First-principles data

F on O's site next to Si on Hf's site in monoclinic HfO2 (P21/c) (charge -1, on the O site with 4 Hf at 2.14 to 2.25 Å, atom: Hf with 6 O at 2.00 to 2.20 Å and 1 F at 2.17 Å, 2.2 Å from the defect) was studied in r2SCAN ΔSCF (remark: such values missed their lab check, which had only other elements; the frozen core may make Hf's shifts 10 to 20% too large), where its ΔBE(Hf 4f) vs. defect-free bulk equals -0.26 eV, its Hf 4f initial-state CLS vs. defect-free bulk equals -0.11 eV and its core-hole screening component of the hafnium 4f XPS chemical shift vs. the defect-free crystal equals -0.15 eV.